First-principles data

Calculations on Cs2 F12 In3 Tl1 (R-3m) with r2SCAN shifted to the HSE06 gap yield a n_∞ of 1.52, a high-frequency dielectric constant ε_∞ of 2.32, a RI at 589 nm of 1.54, a Δn (long-wavelength limit) of 0.027, a birefringence at 589 nm of 0.031 and an Abbe no. of 49.
Calculations on Gd1 O3 V1 (Pc) with r2SCAN+U shifted to the HSE06 gap yield a n_∞ of 2.25, a high-frequency dielectric constant ε_∞ of 5.06, a RI at 589 nm of 2.38, a Δn (long-wavelength limit) of 0.053, a birefringence at 589 nm of 0.057 and a threshold energy for direct absorption of 1 per micrometer of 2.34 eV.